* ordered Mg0.25Zn0.75O (#9), -2% equibiaxial strain in (001): LDA electron effective mass 0.23 m_e